Simulation summary

1. InGaZnO4 in the amorphous phase, metal atom (of those within 4 Å) whose 1s level changes most at interstitial H (charge +1): LAK ΔSCF on r²SCAN geometries (remark: not checked against measurements; a learned potential made the glass; without the cell's charged background, about 0.2 eV higher per unit of positive charge; some sites include a lasting rearrangement of the glass) minimum In 3d core-level shift (CLS) across 11 In sites, referenced to the mean In binding energy in the defect-free film -0.22 eV, Eb(In 3d, highest of 11 In sites) − Eb(In 3d, defect-free film mean) 0.63 eV, In 3d XPS binding-energy shift from the element's average in the defect-free film (mean over the 7 sites 5-fold coordinated by O) 0.31 eV, In 3d XPS binding-energy shift from the element's average in the defect-free film (mean over the 4 sites 6-fold coordinated by O) 0.03 eV